Crystal, Symmetry, Case, Method, Result
Al3B3Sb4As2, "P3m1, #156", -1.6% biaxial strain in the (0001) plane, PET-OMAD-S (machine-learned potential), energy relative to the unstrained structure 4.608 meV atom⁻¹; direction-averaged in-plane stress σip (positive for tension) -2.078 GPa
Pb2CdBr6, P-31m, -1% uniaxial strain along [11-20], LDA, energy relative to the unstrained structure 0.229 meV atom⁻¹; stress along the uniaxial loading direction (positive for tension) -0.246 GPa
BiBr3, P21/c, -1% uniaxial strain along [010], rev-vdW-DF2, energy relative to the unstrained structure 0.228 meV atom⁻¹; stress along the uniaxial loading direction (positive for tension) -0.173 GPa
famatinite-type Cu3AsSe4, -, +1.5% biaxial strain in the (110) plane, MACE-MPA-0 (machine-learned potential), energy relative to the unstrained structure 2.342 meV atom⁻¹; direction-averaged in-plane stress σip (positive for tension) 1.114 GPa